We ran DD-r2SCANH on titanite-type CaAlSiO₄F and found that its computed band gap is 9.48 eV.